Relaxed structures from a DFT study of Cd on Si's site at the Frank partial of interstitial type in Si (Fd-3m)

They can include metastable forms and reference structures, such as a clean host or a free molecule. Learned potentials proposed many of the starting structures, and made any amorphous part.

The defect in the dipole's cell (CdSi623, charge -1, net moment 1 μB), relaxed in r2SCAN:
624
Lattice="20.0514 -20.3168 -0.0005 20.2121 20.3168 -0.0013 0 0 15.3992" pbc="T T T"
Si 25.347 -12.409 0.014
Si 25.364 -10.07 0.046
Si 18.64 -9.76 0.017
Si 14.109 -9.15 0.006
Si 20.89 -9.016 0.033
Si 14.139 -6.758 0.042
Si 27.84 2.9 0.041
Si 25.566 6.793 0.034
Si 18.805 9.018 0.034
Si 25.59 9.184 0
Si 21.053 9.77 0.013
Si 14.335 12.393 0.021
Si 27.65 -9.551 0.085
Si 27.652 -7.177 0.091
Si 20.923 -6.664 0.066
Si 29.932 -6.655 0.073
Si 23.202 -5.98 0.082
Si 16.374 -5.891 0.063
Si 29.949 -4.297 0.093
Si 23.26 -3.601 0.114
Si 16.396 -3.512 0.111
Si 25.547 -2.89 0.132
Si 11.809 -2.805 0.117
Si 18.676 -2.736 0.116
Si 25.436 -0.451 0.142
Si 21.051 2.747 0.113
Si 23.328 3.529 0.101
Si 16.46 3.601 0.128
Si 23.338 5.91 0.056
Si 16.502 5.976 0.09
Si 9.777 6.549 0.123
Si 18.781 6.666 0.069
Si 12.044 7.126 0.108
Si 12.042 9.504 0.088
Si 14.324 10.048 0.053
Si 18.734 -0.365 0.181
Si 21.015 0.375 0.174
Si 27.586 0.464 0.21
Si 14.173 2.89 0.158
Si 9.756 4.155 0.17
Si 14.186 0.473 0.272
Si 11.923 -0.295 0.423
Si 8.293 -1.338 1.473
Si 6.004 -1.137 1.602
Si 31.187 1.308 1.586
Si 5.944 1.124 1.658
Si 33.512 1.137 1.698
Si 3.832 1.951 1.747
Si 22.068 18.348 1.741
Si 19.72 -19.149 1.765
Si 6.393 -4.764 1.843
Si 8.512 -3.631 1.842
Si 35.727 -1.933 1.798
Si 33.583 -1.121 1.766
Si 37.783 1.977 1.754
Si 31.136 3.647 1.847
Si 22.128 16.007 1.84
Si 19.917 19.156 1.767
Si 24.108 -16.067 1.873
Si 17.54 -15.997 1.851
Si 19.737 -15.208 1.864
Si 26.436 -13.262 1.939
Si 13.054 -13.199 1.876
Si 19.738 -12.877 1.901
Si 15.243 -12.226 1.895
Si 21.974 -12.156 1.918
Si 15.264 -9.865 1.928
Si 10.806 -9.555 1.894
Si 17.496 -9.014 1.946
Si 10.867 -7.182 1.888
Si 33.317 -4.737 1.905
Si 35.607 -4.246 1.879
Si 6.354 4.731 1.897
Si 33.268 4.786 1.85
Si 28.835 7.23 1.889
Si 22.205 9.032 1.941
Si 28.893 9.603 1.891
Si 24.432 9.893 1.922
Si 17.707 12.151 1.919
Si 24.441 12.25 1.887
Si 19.941 12.882 1.898
Si 13.245 13.25 1.947
Si 26.626 13.227 1.867
Si 19.932 15.214 1.86
Si 28.738 -10.459 2.018
Si 21.999 -9.823 1.955
Si 24.274 -9.207 1.973
Si 31.001 -7.53 2.022
Si 24.3 -6.849 2
Si 17.525 -6.651 1.983
Si 26.576 -6.249 2.016
Si 12.983 -6.016 1.97
Si 19.79 -5.88 1.997
Si 26.667 -3.86 2.028
Si 12.98 -3.584 2.032
Si 19.835 -3.515 2.034
Si 22.129 -2.788 2.045
Si 15.241 -2.729 2.042
Cd 28.692 -0.905 2.006
Si 24.499 2.745 2.03
Si 19.897 3.527 2.033
Si 26.748 3.622 2.02
Si 19.926 5.892 1.996
Si 26.726 6.055 1.966
Si 13.112 6.196 2.037
Si 22.187 6.668 1.976
Si 15.392 6.821 2.012
Si 8.69 7.481 2.033
Si 15.413 9.184 1.979
Si 17.688 9.815 1.956
Si 10.957 10.415 2.018
Si 28.992 -3.404 2.053
Si 22.184 -0.412 2.108
Si 24.474 0.345 2.134
Si 17.589 0.422 2.111
Si 17.608 2.798 2.055
Si 10.793 3.149 2.131
Si 13.074 3.792 2.074
Si 15.32 -0.337 2.169
Si 10.878 0.714 2.424
Si 8.823 -0.069 3.336
Si 5.022 -1.926 3.549
Si 30.651 0.206 3.61
Si 7.145 1.593 3.578
Si 34.61 1.947 3.58
Si 20.739 -18.346 3.692
Si 32.34 -1.563 3.693
Si 2.865 -1.161 3.655
Si 36.805 -1.143 3.685
Si 2.826 1.152 3.671
Si 36.768 1.172 3.663
Si 18.896 18.354 3.692
Si 20.816 -16.004 3.783
Si 23.035 -15.27 3.801
Si 16.444 -15.223 3.778
Si 23.067 -12.957 3.84
Si 16.415 -12.899 3.815
Si 18.632 -12.096 3.83
Si 11.955 -10.207 3.822
Si 9.717 -6.53 3.804
Si 5.186 -4.215 3.758
Si 9.739 -4.144 3.79
Si 32.236 -3.886 3.839
Si 7.44 3.876 3.819
Si 29.989 4.234 3.814
Si 34.481 4.241 3.766
Si 29.99 6.606 3.813
Si 32.119 7.751 3.808
Si 25.59 9.186 3.849
Si 27.747 10.258 3.818
Si 21.056 12.112 3.825
Si 27.798 12.62 3.797
Si 23.27 12.922 3.808
Si 16.613 12.955 3.841
Si 23.228 15.244 3.769
Si 16.635 15.27 3.802
Si 18.851 16.01 3.78
Si 25.349 -12.406 3.865
Si 25.366 -10.065 3.898
Si 18.646 -9.753 3.867
Si 27.652 -9.543 3.939
Si 14.114 -9.146 3.856
Si 20.899 -9.007 3.883
Si 27.652 -7.165 3.948
Si 14.141 -6.756 3.892
Si 20.938 -6.652 3.917
Si 23.224 -5.968 3.929
Si 16.377 -5.889 3.911
Si 23.336 3.528 3.943
Si 23.341 5.911 3.903
Si 16.502 5.977 3.939
Si 18.781 6.667 3.917
Si 25.569 6.796 3.885
Si 18.805 9.019 3.882
Si 12.041 9.505 3.942
Si 21.053 9.77 3.862
Si 14.323 10.048 3.902
Si 14.335 12.392 3.87
Si 29.927 -6.629 3.983
Si 29.945 -4.259 4.017
Si 23.3 -3.585 3.954
Si 16.399 -3.511 3.958
Si 25.617 -2.905 3.959
Si 11.809 -2.805 3.967
Si 18.68 -2.735 3.962
Si 25.798 -0.477 4.006
Si 18.741 -0.365 4.024
Si 21.026 0.375 4.012
Si 21.059 2.748 3.958
Si 14.173 2.891 4.008
Si 27.953 2.923 3.985
Si 16.46 3.601 3.977
Si 9.755 4.156 4.021
Si 9.776 6.55 3.973
Si 12.043 7.127 3.959
Si 14.185 0.473 4.121
Si 11.921 -0.294 4.273
Si 28.198 0.466 4.34
Si 8.29 -1.337 5.324
Si 6.001 -1.136 5.451
Si 33.684 -1.116 5.543
Si 5.941 1.124 5.507
Si 33.719 1.148 5.519
Si 31.455 1.446 5.47
Si 19.72 -19.147 5.612
Si 35.801 -1.949 5.605
Si 3.829 1.951 5.596
Si 37.783 1.982 5.599
Si 22.066 18.351 5.588
Si 19.915 19.158 5.611
Si 24.107 -16.067 5.723
Si 17.542 -15.991 5.698
Si 19.74 -15.204 5.711
Si 13.077 -13.174 5.733
Si 15.26 -12.211 5.747
Si 10.808 -9.553 5.747
Si 10.867 -7.181 5.74
Si 6.392 -4.763 5.692
Si 35.622 -4.253 5.729
Si 8.511 -3.63 5.691
Si 31.195 3.733 5.735
Si 6.354 4.732 5.748
Si 33.316 4.822 5.714
Si 28.835 7.239 5.749
Si 28.893 9.61 5.746
Si 24.44 12.251 5.736
Si 19.941 12.883 5.746
Si 26.625 13.228 5.717
Si 19.933 15.215 5.707
Si 22.127 16.009 5.687
Si 26.436 -13.261 5.79
Si 19.743 -12.871 5.75
Si 21.981 -12.147 5.768
Si 15.271 -9.854 5.779
Si 22.009 -9.81 5.805
Si 24.287 -9.187 5.824
Si 17.503 -9.007 5.795
Si 17.53 -6.645 5.831
Si 12.984 -6.015 5.82
Si 19.796 -5.875 5.844
Si 33.329 -4.739 5.76
Si 19.926 5.892 5.843
Si 26.723 6.072 5.821
Si 22.187 6.668 5.823
Si 22.205 9.032 5.789
Si 15.413 9.184 5.828
Si 17.688 9.816 5.804
Si 24.432 9.893 5.771
Si 17.707 12.152 5.768
Si 13.251 13.249 5.796
Si 28.74 -10.456 5.87
Si 31.008 -7.537 5.889
Si 24.319 -6.822 5.855
Si 26.602 -6.212 5.877
Si 26.653 -3.802 5.908
Si 12.98 -3.584 5.881
Si 19.845 -3.51 5.876
Si 22.144 -2.787 5.88
Si 15.241 -2.73 5.89
Si 22.233 -0.411 5.905
Si 24.553 0.344 5.918
Si 24.506 2.747 5.866
Si 17.61 2.797 5.901
Si 19.899 3.527 5.877
Si 26.739 3.647 5.886
Si 13.072 3.792 5.923
Si 13.111 6.197 5.888
Si 15.391 6.821 5.861
Si 8.69 7.483 5.883
Si 10.961 10.41 5.878
Si 28.928 -3.159 5.958
Si 15.322 -0.338 6.015
Si 17.592 0.422 5.952
Si 10.791 3.149 5.98
Si 10.873 0.714 6.274
Si 28.881 -0.701 6.352
Si 8.816 -0.068 7.187
Si 30.899 0.099 7.277
Si 5.02 -1.925 7.399
Si 7.138 1.592 7.43
Si 20.737 -18.345 7.543
Si 32.551 -1.58 7.499
Si 2.862 -1.16 7.505
Si 36.811 -1.144 7.531
Si 2.825 1.153 7.521
Si 36.809 1.171 7.532
Si 34.665 1.953 7.464
Si 18.901 18.354 7.541
Si 20.817 -16.002 7.632
Si 16.461 -15.218 7.634
Si 5.185 -4.213 7.607
Si 9.737 -4.143 7.64
Si 34.505 4.246 7.63
Si 27.796 12.623 7.648
Si 23.227 15.247 7.617
Si 18.858 16.01 7.631
Si 23.036 -15.267 7.65
Si 23.071 -12.953 7.69
Si 16.423 -12.895 7.669
Si 25.352 -12.399 7.715
Si 18.637 -12.094 7.681
Si 11.953 -10.211 7.674
Si 25.372 -10.056 7.748
Si 18.647 -9.753 7.717
Si 14.113 -9.147 7.707
Si 20.898 -9.009 7.733
Si 14.141 -6.756 7.741
Si 9.716 -6.529 7.654
Si 32.252 -3.873 7.682
Si 7.438 3.875 7.669
Si 29.952 4.206 7.669
Si 23.339 5.907 7.748
Si 29.978 6.589 7.669
Si 25.563 6.802 7.739
Si 32.112 7.744 7.66
Si 18.804 9.019 7.73
Si 25.587 9.191 7.702
Si 21.052 9.772 7.709
Si 27.744 10.262 7.671
Si 21.056 12.113 7.673
Si 14.338 12.392 7.72
Si 23.268 12.926 7.655
Si 16.616 12.954 7.692
Si 16.643 15.269 7.656
Si 27.659 -9.531 7.79
Si 27.66 -7.149 7.802
Si 20.93 -6.657 7.767
Si 29.924 -6.571 7.814
Si 23.211 -5.973 7.782
Si 16.377 -5.889 7.76
Si 23.263 -3.596 7.814
Si 16.4 -3.51 7.805
Si 25.55 -2.89 7.836
Si 11.808 -2.806 7.816
Si 18.683 -2.735 7.805
Si 21.049 0.374 7.831
Si 21.057 2.747 7.801
Si 27.9 2.844 7.818
Si 23.333 3.522 7.786
Si 16.459 3.601 7.822
Si 16.501 5.976 7.786
Si 9.776 6.55 7.824
Si 18.779 6.667 7.763
Si 12.044 7.124 7.812
Si 12.043 9.502 7.797
Si 14.325 10.047 7.753
Si 29.942 -4.169 7.859
Si 25.553 -0.466 7.94
Si 18.755 -0.364 7.854
Si 14.172 2.888 7.854
Si 9.754 4.154 7.871
Si 14.181 0.471 7.964
Si 11.919 -0.296 8.119
Si 27.795 0.32 8.146
Si 8.284 -1.337 9.175
Si 31.396 1.37 9.246
Si 5.994 -1.137 9.305
Si 33.741 -1.107 9.426
Si 5.934 1.124 9.361
Si 33.678 1.155 9.361
Si 22.066 18.349 9.441
Si 19.735 -19.148 9.473
Si 6.391 -4.76 9.543
Si 8.511 -3.629 9.542
Si 35.843 -1.948 9.473
Si 3.82 1.951 9.452
Si 37.803 1.981 9.469
Si 22.131 16.008 9.539
Si 19.916 19.157 9.465
Si 24.106 -16.067 9.573
Si 17.55 -15.992 9.554
Si 19.746 -15.204 9.565
Si 26.437 -13.259 9.639
Si 13.069 -13.191 9.58
Si 19.746 -12.872 9.602
Si 15.254 -12.22 9.597
Si 21.982 -12.147 9.619
Si 15.267 -9.862 9.629
Si 10.805 -9.555 9.597
Si 17.497 -9.013 9.645
Si 10.867 -7.182 9.589
Si 33.33 -4.738 9.606
Si 35.624 -4.25 9.579
Si 31.181 3.672 9.561
Si 6.353 4.733 9.597
Si 33.298 4.799 9.559
Si 28.826 7.235 9.598
Si 22.201 9.033 9.636
Si 28.891 9.607 9.596
Si 24.425 9.904 9.617
Si 17.711 12.15 9.618
Si 24.436 12.259 9.585
Si 19.944 12.882 9.597
Si 26.623 13.232 9.568
Si 13.254 13.252 9.644
Si 19.937 15.214 9.559
Si 28.741 -10.452 9.718
Si 22.008 -9.812 9.655
Si 24.285 -9.188 9.675
Si 31.003 -7.504 9.726
Si 24.311 -6.824 9.705
Si 17.522 -6.651 9.682
Si 26.593 -6.21 9.727
Si 12.983 -6.016 9.669
Si 19.786 -5.882 9.695
Si 12.981 -3.585 9.729
Si 19.823 -3.518 9.73
Si 22.111 -2.791 9.74
Si 15.242 -2.731 9.737
Si 24.472 2.747 9.727
Si 17.605 2.797 9.746
Si 19.891 3.527 9.721
Si 26.722 3.621 9.724
Si 19.922 5.892 9.689
Si 26.716 6.056 9.664
Si 13.114 6.189 9.735
Si 22.181 6.669 9.667
Si 15.393 6.818 9.71
Si 8.692 7.485 9.732
Si 15.417 9.181 9.677
Si 17.691 9.813 9.654
Si 10.957 10.431 9.718
Si 26.631 -3.8 9.757
Si 28.908 -3.155 9.817
Si 22.135 -0.414 9.788
Si 24.396 0.35 9.825
Si 17.588 0.421 9.786
Si 10.793 3.147 9.829
Si 13.076 3.786 9.771
Si 15.32 -0.339 9.855
Si 28.819 -0.712 10.115
Si 10.879 0.712 10.123
Si 8.822 -0.068 11.034
Si 30.844 0.079 11.087
Si 5.012 -1.925 11.253
Si 32.52 -1.585 11.33
Si 7.143 1.592 11.276
Si 34.634 1.945 11.311
Si 20.729 -18.348 11.412
Si 2.852 -1.161 11.363
Si 36.827 -1.142 11.402
Si 2.819 1.152 11.382
Si 36.787 1.172 11.382
Si 18.913 18.354 11.404
Si 20.817 -16.004 11.487
Si 23.036 -15.269 11.502
Si 16.453 -15.224 11.483
Si 23.069 -12.955 11.541
Si 16.418 -12.901 11.518
Si 18.633 -12.098 11.53
Si 11.951 -10.217 11.522
Si 9.716 -6.528 11.503
Si 5.184 -4.213 11.46
Si 9.739 -4.142 11.489
Si 32.245 -3.879 11.526
Si 7.439 3.876 11.517
Si 29.947 4.183 11.499
Si 34.495 4.239 11.477
Si 29.979 6.571 11.508
Si 32.108 7.737 11.505
Si 25.582 9.199 11.541
Si 27.742 10.264 11.518
Si 21.056 12.111 11.526
Si 27.797 12.625 11.497
Si 23.268 12.924 11.51
Si 16.619 12.952 11.541
Si 23.227 15.246 11.472
Si 16.646 15.267 11.503
Si 18.859 16.01 11.481
Si 25.351 -12.401 11.565
Si 25.37 -10.058 11.598
Si 18.643 -9.757 11.567
Si 27.657 -9.534 11.638
Si 14.109 -9.151 11.556
Si 20.893 -9.013 11.583
Si 27.656 -7.151 11.649
Si 14.137 -6.76 11.591
Si 20.923 -6.662 11.617
Si 23.202 -5.978 11.632
Si 16.371 -5.893 11.61
Si 23.303 3.537 11.636
Si 23.326 5.917 11.597
Si 16.503 5.975 11.638
Si 18.782 6.665 11.616
Si 25.549 6.814 11.57
Si 18.805 9.017 11.583
Si 12.046 9.497 11.63
Si 21.053 9.769 11.562
Si 14.327 10.045 11.6
Si 14.342 12.388 11.567
Si 29.92 -6.571 11.663
Si 29.932 -4.167 11.713
Si 23.246 -3.602 11.664
Si 16.391 -3.515 11.657
Si 25.53 -2.893 11.686
Si 11.811 -2.805 11.666
Si 18.668 -2.739 11.66
Si 18.702 -0.367 11.71
Si 20.963 0.377 11.691
Si 21.032 2.749 11.652
Si 27.884 2.834 11.655
Si 14.175 2.888 11.706
Si 16.462 3.599 11.674
Si 9.755 4.153 11.719
Si 9.777 6.548 11.671
Si 12.045 7.121 11.653
Si 25.51 -0.469 11.78
Si 14.192 0.471 11.817
Si 27.768 0.302 11.937
Si 11.927 -0.295 11.97
Si 8.29 -1.338 13.022
Si 31.35 1.352 13.081
Si 6.002 -1.137 13.151
Si 5.945 1.124 13.209
Si 33.636 1.145 13.206
Si 19.7 -19.148 13.334
Si 35.811 -1.947 13.322
Si 33.699 -1.117 13.274
Si 3.833 1.95 13.299
Si 37.756 1.975 13.335
Si 22.056 18.351 13.303
Si 19.901 19.156 13.337
Si 24.108 -16.068 13.423
Si 17.539 -15.997 13.405
Si 19.737 -15.208 13.415
Si 13.063 -13.197 13.427
Si 15.248 -12.224 13.445
Si 10.804 -9.556 13.444
Si 10.867 -7.182 13.438
Si 6.393 -4.762 13.393
Si 33.334 -4.746 13.446
Si 35.624 -4.253 13.423
Si 8.513 -3.63 13.391
Si 31.171 3.659 13.399
Si 6.354 4.73 13.446
Si 33.288 4.792 13.406
Si 28.826 7.231 13.435
Si 28.891 9.603 13.439
Si 24.44 12.251 13.437
Si 19.941 12.883 13.449
Si 26.624 13.229 13.418
Si 19.933 15.215 13.412
Si 22.126 16.009 13.392
Si 26.436 -13.263 13.488
Si 19.739 -12.876 13.452
Si 21.976 -12.152 13.469
Si 15.263 -9.865 13.478
Si 22.003 -9.817 13.504
Si 24.28 -9.195 13.524
Si 17.494 -9.016 13.495
Si 31.013 -7.552 13.547
Si 17.518 -6.655 13.532
Si 12.983 -6.016 13.52
Si 19.78 -5.886 13.545
Si 26.686 3.665 13.53
Si 19.924 5.891 13.545
Si 26.702 6.08 13.49
Si 22.185 6.668 13.526
Si 22.203 9.032 13.49
Si 15.414 9.183 13.529
Si 17.689 9.815 13.506
Si 24.431 9.893 13.471
Si 17.707 12.152 13.471
Si 13.255 13.243 13.489
Si 28.74 -10.462 13.564
Si 24.306 -6.832 13.554
Si 26.587 -6.221 13.575
Si 26.62 -3.812 13.599
Si 12.98 -3.585 13.582
Si 19.818 -3.523 13.582
Si 22.103 -2.795 13.592
Si 15.24 -2.731 13.592
Si 22.08 -0.418 13.615
Si 24.313 0.353 13.631
Si 17.606 2.797 13.604
Si 24.449 2.752 13.561
Si 19.894 3.527 13.583
Si 13.075 3.79 13.622
Si 13.113 6.195 13.585
Si 15.393 6.819 13.561
Si 8.69 7.479 13.58
Si 10.962 10.4 13.553
Si 28.89 -3.162 13.67
Si 15.32 -0.338 13.719
Si 17.587 0.422 13.66
Si 10.794 3.148 13.679
Si 28.76 -0.694 13.933
Si 10.881 0.713 13.972
Si 8.824 -0.07 14.884
Si 30.782 0.061 14.932
Si 5.025 -1.927 15.1
Si 7.148 1.592 15.127
Si 20.741 -18.347 15.247
Si 32.468 -1.597 15.181
Si 2.868 -1.161 15.209
Si 2.829 1.151 15.223
Si 36.719 1.168 15.25
Si 34.543 1.925 15.192
Si 20.816 -16.005 15.334
Si 16.44 -15.231 15.333
Si 5.186 -4.215 15.309
Si 9.739 -4.143 15.339
Si 36.766 -1.147 15.27
Si 29.938 4.19 15.331
Si 34.478 4.228 15.327
Si 27.798 12.62 15.346
Si 23.228 15.243 15.32
Si 18.85 16.011 15.334
Si 18.868 18.357 15.266
Si 23.034 -15.271 15.35
Si 23.066 -12.959 15.39
Si 16.409 -12.906 15.367
Si 18.626 -12.103 15.38
Si 11.951 -10.215 15.37
Si 9.716 -6.53 15.353
Si 32.241 -3.901 15.361
Si 7.441 3.876 15.368
Si 29.977 6.575 15.35
Si 32.105 7.74 15.351
Si 27.746 10.258 15.366
Si 21.057 12.111 15.376
Si 23.27 12.922 15.358
Si 16.612 12.957 15.394
Si 16.636 15.272 15.358
